Calculated properties

According to r2SCAN+rVV10, the reaction B-C + HF → B-F + H-C of one molecule with one B-C bond in amorphous SiBCN containing 8 atomic percent hydrogen (modeled as Si28B24N54C8H10) (single site selected for low ETS, d(B–C) = 1.59 Å, attacked B bonded to 2 N + 1 C, leaving C to 3 B + 1 Si at θ = 99°, 116°, 126° from this bond) (remark: this method missed its lab check on reaction energies; the glass is a bond-switching model; this glass's gap and easiest reactions may be those of defects) has a free energy of reaction (each gas at 1 bar, 25 °C) of -1.47 eV, a free energy of reaction (each gas at 1 bar, 400 °C) of -0.86 eV and a free energy of reaction (each gas at 1 bar, 900 °C) of -0.07 eV. At the r2SCAN+rVV10 level, the reaction Si-CH3 + HF → Si-F + CH4 of one molecule with one Si-CH3 bond in a-SiC:H with 42 at.% H (modeled as Si40C44H60) (single representative site, Si-C length 1.88 Å, attacked Si coordination 1 H + 3 C, leaving C coordination 3 H + 1 Si, angles at C of 109, 111 and 115 deg to the bond) (remark: this method missed its lab check on reaction energies; the glass is a bond-switching model) shows a free energy of reaction (each gas at 1 bar, with the by-product removed to the gas, 25 °C) of -1.71 eV, a free energy of reaction (each gas at 1 bar, with the by-product removed to the gas, 400 °C) of -1.69 eV and a free energy of reaction (each gas at 1 bar, with the by-product removed to the gas, 900 °C) of -1.63 eV.